formula & symmetry & system & method & remark & result \\
\hline
AgMnInTe3 & P1 & neutral Te interstitial, 36-atom cell, from the pure elements & DFT (r2SCAN) & - & energy of formation 1.5 eV \\
Heusler ZrRu$_2$Sn & - & Si atom occupying a Sn lattice site, substituted fraction x = 1/8 & DFT (PBEsol) & - & N(E) within ~0.4 eV of E$_F$ 0.208 states/eV per atom \\
ZrPt$_4$S$_5$Se$_5$ & Cm & free-standing 2D crystal, 1-layer & rVV10 & doubtful & valence band maximum below the vacuum level 5.9 eV \\
TiNbMo & P3m1 & (11-20) face, thickness t = 4.5 Å & DFT (PBEsol) & - & N(E) within ~0.2 eV of E$_F$ 1.461 states/eV per atom \\
Ag$_3$Cu & P6$_3$/mmc & (10-10) face, thickness t = 9.7 Å & DFT (PBEsol) & - & calculated VBM–CBM gap 0.0 eV \\
Ba$_3$Mg$_2$Zn & P4/mmm & neutral Ba on the Mg site, 24-atom simulation cell & hybrid DFT (HSE06) & - & N(E) within ~0.4 eV of E$_F$ 0.802 states/eV per atom \\
Mg$_6$In$_2$N & Fm-3m & (111) face, thickness t = 20.4 Å & HSEsol & doubtful: it includes the strain energy of another functional's geometry & surface energy 0.7 J/m2 \\
Be3Zn3SeTe5 & P3m1 & I substituting for Te (site 5 of 5), 1 in 15 & DFT-LDA & doubtful & net spin magnetization integrated over the cell 0.005 μ_B; largest local spin magnetic moment μ$_{spin}$ 0.001 μ_B \\
TiWNi$_2$Si$_2$ & P2$_1$/m & Al atom occupying a Ni lattice site (site 2 of 2), substituted fraction x = 1/8 & DFT (PBEsol) & - & N(E) within ~0.4 eV of E$_F$ 0.573 states/eV per atom \\
Sr$_2$AgGa$_3$Al$_4$ & P-4m2 & Li atom occupying an Ag lattice site, substituted fraction x = 1/4 & DFT (PBEsol) & doubtful & N(E) within ~0.4 eV of E$_F$ 0.268 states/eV per atom \\
Cu$_2$CdSnSSe$_3$ & Cm & Bi atom occupying a Se lattice site (site 2 of 2), substituted fraction x = 1/12 & DFT (r2SCAN) & - & substitutional energy 2.0 eV \\
MgSbSe$_2$I & C2/m & (010) face, thickness t = 4.0 Å & EV93 & - & calculated VBM–CBM gap 2.3 eV \\
CoCrO4 & Cmcm & - & BEEF-vdW & doubtful: it includes the strain energy of another functional's geometry & heat of formation -1.4 eV/atom \\
HfTi3Al2 & P-3m1 & - & hybrid DFT (HSE06) & - & heat of formation -0.3 eV/atom \\
TiMo2Mn & F-43m & V substituting for Mn, 1 in 8 & DFT (r2SCAN) & - & lattice parameter a 6.132 Å; average distance from the dopant site to its 8 nearest neighbors 2.688 Å; volume change per atom 0.702 % \\
Cd$_3$HgSe$_2$Te$_2$ & Pm & neutral Te monovacancy (next to 3 Cd and 1 Hg), 32-atom simulation cell & hybrid DFT (HSE06) & - & calculated largest E$_g$ near the Fermi energy 1.433 eV; calculated E$_{gap}$ (HOMO-LUMO) 1.433 eV \\